DFT results

orthorhombic MgRb2CsBr5 (space group #71), +0.75% biaxial strain in the (100) plane
functional: r2SCAN+D3(BJ)
softest optical mode frequency at q = 0 (negative if unstable): 41.21 cm^-1
one-third of the trace of the high-frequency dielectric tensor: 2.677
directionally averaged long-wavelength refractive index: 1.636